Simulation summary

Within DFT (r2SCAN), intermetallic CaAl2Sn2 (P-3m1) is found to have a net spin moment of 0.00 μB per atom.

BaRh6Sb4 (barium rhodium antimonide) (P-6m2) was studied in DFT (r2SCAN), where its net spin moment equals 0.00 μB per atom.

Cs2NaCo(CN)6 (Fm-3m) was studied in DFT (r2SCAN), where its ρ equals 2.61 g cm⁻³, its ΔE vs. competing phases equals 32 meV/atom and its cohesive energy per atom equals 5.34 eV atom⁻¹.

CoTaO4 (cobalt tantalum oxide) (I41md) was studied in r²SCAN+U, where its net spin moment equals 0.00 μB per atom.

Within DFT (r2SCAN), intermetallic LaCo2Al2 (I4/mmm) is found to have a ΔH_f of -0.26 eV atom⁻¹.

intermetallic Mn5CuAu3 (C2) was studied in DFT (r2SCAN), where its volume equals 15.3 Å^3/atom.

YCr2O6 (yttrium chromium oxide) (P-31m) was studied in DFT (r2SCAN), where its net spin moment equals 0.33 μB per atom.

Li4(PO4)F (P21) was studied in DFT (r2SCAN), where its net spin moment equals 0.00 μB per atom.

Within DFT (r2SCAN), Sr2BC2N2(CN) (C2) is found to have a net spin moment of 0.00 μB per atom.

Within DFT (r2SCAN), MgNiO2 (magnesium nickel oxide) (P4/mmm) is found to have a B_0 of 192 GPa.

Within r²SCAN+rVV10, LaMgSnI (P-3m1) is found to have a ρ of 4.89 g cm⁻³, a ΔE vs. competing phases of 3 meV/atom and a cohesive energy per atom of 3.77 eV atom⁻¹.

Within DFT (r2SCAN), Na2CoFe2O5 (sodium cobalt iron oxide) (Cc) is found to have a ΔH_f of -1.63 eV atom⁻¹.

RbTc2O3F3 (Fdd2) was studied in a study of an altermagnet's splitting in HSE06 (with r²SCAN+rVV10's k-mesh correction) (remark: from a coarse k-mesh), where its HSE06 mean altermagnetic band splitting equals 0.013 eV.

Within r²SCANh, Sr3SnTeS7 (P63) is found to have a calculated direct band gap of 3.57 eV, a calculated E_g (with SOC) of 3.43 eV, a ρ of 3.53 g cm⁻³ and a ΔE vs. competing phases of 32 meV/atom.

Within DFT (r2SCAN), UO3 (Cmcm) is found to have a ρ of 5.92 g cm⁻³, a ΔE vs. competing phases of 35 meV/atom and a cohesive energy per atom of 6.68 eV atom⁻¹. When UO3 (orthorhombic) is measured, the density is 7.29 g/cm³.

H10BPO9 (P1) was studied in r²SCAN+rVV10, where its ΔH_f equals -1.45 eV atom⁻¹.